First-principles data

When MnHg₂NaCl₈ (P1̄) is calculated with HSE, the calculated band gap is 1.91 eV.